First-principles data

When arsenic vacancy (V_As) in the vicinity of the HfO2/GaAs(110) interface (d = 0.9 Å from interface 1 on the GaAs side, upper GaAs (110) face contacting HfO2, 3×Ga + 1×Hf coordination) is calculated with TASK (remark: one site in one model; a metastable level in HSE06; includes a wider rearrangement of the stack; not converged with the cell's size; the same calculation in HSE06 missed its lab check), the Fermi level position above the GaAs VBM where the stable charge state changes between +1 and 0 is 0.66 eV and the Fermi level position above the GaAs VBM where the stable charge state changes between 0 and -1 is 0.57 eV.
When polar orthorhombic (Pca21) ZrO2 with Y on 6.25% of the cation sites and Mo on 3.12% of the cation sites (stress-free, Zr29Y2MoO64 SQS supercell, one configuration) is calculated with r2SCAN+rVV10, the density is 5.992 g/cc and the ω_eff of the polar phonons is 295 cm-1.